Calculated properties

titanium trialuminide (TiAl3) in I4/mmm, tetragonal by DFT (r2SCAN) => unscreened plasma energy of free electrons 3.35 eV, least unscreened plasma energy over polarisations 2.30 eV, lowest plasmon 16.66 eV, sunlight absorbed by an opaque piece 45 %, daylight through a 10 nm film 16 %, width of hyperbolic range 0.00 eV
LaYNi4Sn2 in P-6m2, hexagonal by DFT (r2SCAN) => volume 19 Å³/atom